Calculated properties

Within LAK on r2SCAN geometries, an In atom (neighbours O at 2.09, 2.14, 2.16, 2.21 and 2.47 Å; H at 1.96 Å; nearest metal Zn at 2.97 Å; 1.96 Å from the defect) at interstitial H (charge -1; as H on metal; nearest metals In at 2.0 Å, In at 2.0 Å, Ga at 2.6 Å, Zn at 3.2 Å and In at 3.3 Å) in amorphous multicomponent oxide with In, Ga and Zn cations in a mole ratio of 2:3:1 (remark: such values missed their lab check, which had only other elements; a learned potential made the glass; usually not the lowest form at this charge) is found to have a ¹¹⁵In quadrupole coupling C_Q (eQV_zz/h) of 207 MHz and a quadrupolar asymmetry parameter ηQ of 0.43.
A surface Ta atom (bonded to 5 N, and to S of the adsorbate; 0.1 Å below the adsorbate-free surface's top heavy atom) beside reacted SF4 (split into S (on Ta) and 4 × F (on Ta)) on bare, distorted (100) surface of cubic TaN (coverage 0.65 per nm²) was studied in r2SCAN ΔSCF on r2SCAN+rVV10 geometries (remark: its lab check passed, but had no case like this; the thin slab distorts; the surface is metastable, as it has a lower form; the slab is probably too thin, so it may be 0.4 eV off; other products may be lower), where its XPS chemical shift of Ta 4f7/2 from the substrate component equals 0.49 eV, its initial-state contribution to the substrate-referenced tantalum 4f7/2 binding-energy shift equals -0.03 eV and its final-state contribution to the Ta 4f7/2 core-level shift relative to the substrate peak equals 0.52 eV.
A Zn atom (bonded to 4 O at 1.90 to 2.07 Å) in amorphous indium zinc oxide with an atomic In:Zn ratio of 1:5 (defect-free, quenched sample 5) was studied in r²SCAN (remark: such values missed their lab check; a learned potential made the glass), where its ⁶⁷Zn quadrupolar coupling constant C_Q equals 24.8 MHz and its quadrupolar asymmetry parameter ηQ equals 0.12.
Within rev-vdW-DF2, an ordered monolayer of the amine C4H11N (R-NH2 → RNH2*, R = butyl) on bare Pd(111) (remark: not checked against measurements; r2SCAN+rVV10's magnetism here may be an artefact; a small difference, which magnifies errors) is found to have a differential reaction energy per molecule from 3.81 to 4.36 molecules/nm² (negative = favorable) of -0.5 eV and a differential reaction energy per molecule from 4.36 to 5.09 molecules/nm² (negative = favorable) of -0.7 eV.
Within r²SCAN, C on Al's site next to La on Al's site in α-Al2O3 (R-3c) (charge +1, C1 symmetry, local vibrational mode: the 2nd highest of 3) is found to have a KE(defect C)/KE(mode) of 0.75, a fraction of the mode's kinetic energy on an O atom 1.30 Å from the defect's C (larger fraction of 2 such atoms) of 0.11, a fraction of the mode's kinetic energy on an O atom 1.30 Å from the defect's C (smaller fraction of 2 such atoms) of 0.10 and a tilt of the defect C atom's oscillation direction away from the c-axis of 89 degrees.
IrCl₃ on Si-precovered Ir(111) (7.8 Si/nm²) (1.03 nm² cell) was studied in optB88-vdW//rev-vdW-DF2 (remark: the same calculation in rev-vdW-DF2 missed its lab check on clean surfaces; the surface itself rearranges; a pose with a barely broken bond is lower; an adsorbed state may be short-lived; it may split as it lands), where its Ead (negative = bound) equals -5.00 eV.
Within r²SCAN, a Zn atom (bonded to 4 O; 2.95 Å from the defect) at interstitial H (charge -1; as a hydroxyl; nearest metals Ga at 2.4 Å, In at 2.8 Å, Zn at 2.9 Å, Zn at 3.0 Å and Ga at 3.6 Å) in amorphous multicomponent oxide with In, Ga and Zn cations in a mole ratio of 3:2:1 (remark: such values missed their lab check; a learned potential made the glass; it may ionize in a larger cell; metals trap two of the electrons, and in HSE06 such forms are almost never as stable as charge +1; includes a lasting rearrangement of the glass) is found to have a ⁶⁷Zn quadrupolar coupling constant C_Q of 25.9 MHz and a quadrupolar asymmetry parameter ηQ of 0.63.
Within r²SCAN, an O atom (bonded to 2 Ga and 2 Zn at 1.84 to 2.11 Å) in amorphous gallium zinc oxide with an atomic Ga:Zn ratio of 1:2 (defect-free, quenched sample 5) (remark: such values missed their lab check; a learned potential made the glass) is found to have a NQCC C_Q for ¹⁷O of 1.99 MHz and a quadrupolar asymmetry parameter ηQ of 0.83.
the Al(CH₃)F₂* fragmentation step giving AlF₂* + CH₃* on an Pt(111) slab was studied in harmonic transition-state theory on r2SCAN+rVV10//rev-vdW-DF2 (remark: the same calculation in rev-vdW-DF2 missed its lab check on barriers), where its log₁₀(k_−1/s⁻¹), reverse step, per site with θ = 1 for each reacting adsorbate, T = 300 °C equals 8.3 and its log10 of the probability of reaction per surface impingement from the gas at 300 °C equals 0.0.
Within HSE06 on r2SCAN geometries, the recoil ejection of Cl from the surface of amorphous HfO₂ with 2 Cl substituted for each O at 0.8 per nm², from the bare surface (kick along the outward normal to the Cl atom, which has 2 Cl-Hf bonds to the surface and lies 0.44 Å below the highest atom, 1.19 nm² cell at 0 K) (remark: not checked against measurements; a learned potential made the glass) is found to have an unrelaxed removal energy of neutral Cl (all atoms fixed) of 5.67 eV.
The band of the antisymmetric deformation of CH3 bonded to C (6 modes per cell) at the reacting site after the step O-H* + Si(OEt)4 → O-Si(OEt)3* + EtOH on amorphous InGaZnO4 with 6.9 OH per nm² (1.2 nm² cell) was studied in rev-vdW-DF2 (remark: such values missed their lab check in r2SCAN+rVV10; one small patch, and a learned potential made the glass; the product may have lower forms), where its intensity-weighted centroid of the harmonic frequencies equals 1432 1/cm.
P substituting for Mg in ZnMgSe₂ (#115) (an ordered alloy) was studied in DD-RSH-CAM (remark: a charge may not be stable), where its trap level Et − Ev (3+/2+) equals 0.99 eV, its trap depth Ec − Et (3+/2+) equals 2.76 eV, its trap level Et − Ev (2+/1+) equals 1.18 eV and its trap depth Ec − Et (2+/1+) equals 2.58 eV.
Within optB88-vdW//rev-vdW-DF2, CCCHCHCO* dissociation to CCHCHCC* + O* at the (100) surface of rhodium (remark: the same calculation in rev-vdW-DF2 missed its lab check) is found to have an activation energy from the adsorbed reactant of 1.14 eV.
Within RPBE, O in an interstitial position complexed with the Al vacancy in AlPd (#198) (remark: not checked against measurements; a lower pair with a displaced host atom isn't counted; only metastable, as the same atoms are lower as a pair) is found to have a formation energy relative to the most stable O site in the extreme Pd-rich limit, where a native defect has zero formation energy of 0.52 eV, a formation energy relative to the most stable O site in the extreme Al-rich limit, where a native defect has zero formation energy of 2.84 eV and a formation energy above that of the most favorable O site, for chemical potentials at the middle of their allowed range of 1.39 eV.
Within r²SCAN, a C vacancy near the Al₂O₃/4H-SiC(0001) interface (5.9 Å into the 4H-SiC from interface 2, the C face, (000-1), of 4H-SiC against Al2O3, at a site bonded to 4 Si) (remark: one site in one model; a metastable level in HSE06; the same calculation in HSE06 missed its lab check) is found to have a trap energy ET − EV for the 0/-1 transition, with EV of 4H-SiC of 2.36 eV and a trap energy ET − EV for the -1/-2 transition, with EV of 4H-SiC of 2.39 eV.
vacancy-compensated La-doped zinc-blende ZnO (La on 4.17% and vacancies on 2.08% of cation sites) (stress-free, one quasi-random Zn45La2O48 cell) was studied in HSE06 on r2SCAN+rVV10 geometries (remark: this method missed its lab check), where its calculated bandgap energy (counting any defect levels) equals 2.63 eV.
Within r²SCAN, Hf in an interstitial position in zinc blende GaP (in the lowest form on its migration path) (remark: not checked against measurements) is found to have a V_rel (q = +4, EF = VBM) of 35.8 Å³ and a ΔV_rel (q = +4, EF = EC) of 23.5 Å³.
Within r2SCAN+rVV10, Hf₀.₅Zr₀.₅O₂:Li (6.25 cat%) in the monoclinic P21/c phase with compensating V_O on 4.69% of sites (stress-free, one quasi-random Hf15Zr15Li2O61 cell) is found to have a mean Z* of Li of 1.15 e, a mean Z* of Hf of 5.07 e, a mean Z* of Zr of 5.17 e and a mean Z* of O of -2.56 e.
Within rev-vdW-DF2, solid Ru(C8H10)(acac)2 (C8H10 has SMILES C1=CC2C=CC1CC2) (molecular crystal, space group P21, 8 formula units per primitive cell) is found to have a mass density of 1.597 g cm⁻³ and a lattice parameter along the unique axis of 22.596 Å.
A C atom (in C2H6Al; bonded to 3 H and Al; one of 2 alike) of the adsorbed product of the step O-H* + AlMe3 → O-AlMe2* + CH4 on α-quartz SiO₂(0001) surface at a geminal hydroxyl coverage of 9.7 nm⁻² (coverage 0.70 per nm²) was studied in r2SCAN+rVV10 (remark: the product may have lower forms), where its smallest bond length d(C–H) equals 1.09 Å, its maximum C–H bond length equals 1.10 Å, its d(C–Al) equals 1.95 Å and its vertical distance above the highest heavy atom of the adsorbate-free surface equals 2.0 Å.
A Ga atom (bonded to 4 O; 3.59 Å from the defect) at an O vacancy with one H 2.5 Å away (charge -1; as H on metal; the missing O was bonded to 3 Ga; the metals nearest to the vacant site are Ga at 1.1 Å, Ga at 1.6 Å, Ga at 2.5 Å, Ga at 3.1 Å and Ga at 3.4 Å) in amorphous-phase Ga₂O₃ was studied in HSE06 on r2SCAN geometries (remark: such values missed their lab check; a learned potential made the glass; metals trap two of the electrons), where its nuclear quadrupole coupling constant C_Q of ⁷¹Ga equals 17.1 MHz.
the surface reaction Al(CH₃)₂Cl(ads) → Al(CH₃)₂(ads) + Cl(ads) on Al/Co-terminated CoAl(110) initially covered with CH₃ at 6.6 per nm² (0.91 nm² cell) was studied in rev-vdW-DF2 (remark: this method missed its lab check on clean surfaces' barriers; the barrier may be too high, as the path starts above the reactants' lowest state; the saddle has no imaginary mode on a rigid slab; the layer rearranges into a higher form than its reference, and a lower one may exist; the clean surface's value is doubtful), where its transition-state energy relative to that on the clean surface, both referenced to the gas phase equals 1.79 eV.
Within r2SCAN+rVV10, the Pt(111)/Pca2_1-Hf₀.₅Zr₀.₅O₂(111)/Pt(111) junction in short circuit (6 cation planes thick, ordered alloy, fcc Pt strained to fit the film, abrupt single-domain model, polarization counted from cubic fluorite, with 1/2 O removed for each outermost cation at its top interface, polarized away from the top interface, at the interface that the polarization points away from) (remark: not checked against measurements) is found to have a number of contacts per unit area between film O and electrode Pt atoms of 2.2 per nm², a shortest distance from a film oxygen atom to an electrode platinum atom of 2.18 Å, an average O(film)–Pt(electrode) contact distance of 2.18 Å, a number of contacts per unit area between film Hf and electrode Pt atoms of 15.5 per nm², a shortest distance from a film hafnium atom to an electrode platinum atom of 2.77 Å and an average Hf(film)–Pt(electrode) contact distance of 3.11 Å.
K substituting for Mg in Zn₇MgSe₈ (#216) (an ordered alloy) was studied in DD-RSH-CAM (remark: a charge may not be stable; this method missed its lab check), where its trap level Et − Ev (3+/1+) equals 0.10 eV, its trap depth Ec − Et (3+/1+) equals 3.10 eV, its trap level Et − Ev (1+/0) equals 0.92 eV, its trap depth Ec − Et (1+/0) equals 2.28 eV, its trap level Et − Ev (0/1−) equals 0.98 eV and its trap depth Ec − Et (0/1−) equals 2.22 eV.
Within DD-PBE0, an O vacancy holding one H in amorphous In-Sn oxide (In:Sn = 9:1) (mean over sites) (remark: a learned potential made the glass; not checked against measurements) is found to have a ΔE_fill per H from H₂ gas, empty vacancy q = 0, filled vacancy q = +1, EF at CBM (negative = energetically favourable) of -0.51 eV and a ΔE_fill per H from H₂ gas, empty vacancy q = +2, filled vacancy q = +1, EF at CBM (negative = energetically favourable) of -0.12 eV.
Within RPBE//rev-vdW-DF2, the reaction CH3N* → CH3* + N* on Al-terminated NiAl(100) (remark: not checked against measurements) is found to have a reaction energy at infinite separation of the adsorbed species of -0.83 eV.
The band of the Si-F stretch of F bonded to Si (the higher in wavenumber of 2 such; one mode per cell) at the reacting site before the step F* + SiF3* → SiF4 (earlier: SiF4 dissociates at its bond to F) on bare Ru(0001) surface (1.0 nm² cell) was studied in r2SCAN+rVV10 (remark: not checked against measurements), where its IR intensity per cell from the dynamic dipole normal to the surface equals 76 km/mol.
An N atom (bonded to 2 C and Hf) of intact adsorbed Hf(NEtMe)4 on bare NiSi(010), in the setting Pnma, whose b is the shortest axis (coverage 0.44 per nm²) was studied in r2SCAN on r2SCAN+rVV10 geometries (remark: the thin slab distorts; the surface is metastable, as it has a lower form), where its ground-state QTAIM charge of N equals -1.26 e.
Within HSE, Zn substituting for Ga complexed with the Ga vacancy in wurtzite GaN (#186) (net spin 2 μB at charge -2 and 1 μB at charge -3, in a metastable form at charge -3) (remark: the pair isn't bound at some charges; such energies were too low in their lab check) is found to have a vertical emission energy for radiative electron capture at charge state -2 of 0.35 eV, a vertical absorption energy for exciting an electron from the defect at charge -3 to the conduction band of 1.56 eV, a vertical luminescence energy for valence-band hole capture, initial defect charge -3 of 1.66 eV and a vertical photoionization energy for hole emission from charge state -2 of 2.86 eV.
Within LDA, vacancy-compensated Sc-doped zinc-blende ZnO (Sc on 8.33% and vacancies on 4.17% of cation sites) (stress-free, one quasi-random Zn42Sc4O48 cell) (remark: not checked against measurements) is found to have a total energy difference with respect to the wurtzite phase of 8.5 meV per formula unit.
Within PBEsol on HSE06 geometries, Y on Hf's site (charge +1; 1.0 Å into the monoclinic HfO2 from the interface; nearest its centre are Y at 0.0 Å, O at 2.1 Å and O at 2.2 Å) in a stack of m-HfO₂(001)/a-SiO₂ heterostructure (remark: atoms' shifts narrowly missed their lab check; one small model of the interface) is found to have a defect-induced initial-state O 1s core-level shift for one atom 2.7 Å from the defect center of 0.21 eV, a defect-induced initial-state Si 2p core-level shift for one atom 2.9 Å from the defect center of 0.22 eV, a defect-induced initial-state O 1s core-level shift for one atom 3.1 Å from the defect center of 3.11 eV, a defect-induced initial-state O 1s core-level shift for one atom 3.3 Å from the defect center of 0.53 eV, a defect-induced initial-state Si 2p core-level shift for one atom 3.4 Å from the defect center of -0.15 eV and a defect-induced initial-state O 1s core-level shift for one atom 3.6 Å from the defect center of 0.68 eV.
Within rev-vdW-DF2, Hf(CH3NCH2)(N(CH3)2)2Cp adsorbed on Si-terminated HfSi(210) (axes b < c < a) (remark: this method missed its lab check) is found to have a ΔE_form (ref. Hf(s), CH₄(g), NH₃(g), H₂(g)) of 7.28 eV.